The (110) surface of tetragonal SrCa4Mg (P4/mmm) (8.5 Å film) was studied in r²SCAN+SOC, where its DOS near EF (about ±0.2 eV) equals 1.106 states/eV per atom.
Within optB86b-vdW, MgRuNiGa (F-43m) is found to have a DOS near EF (about ±0.2 eV) of 0.411 states/eV per atom and a Fermi velocity averaged over the Fermi surface of 5.414 10⁵ m/s.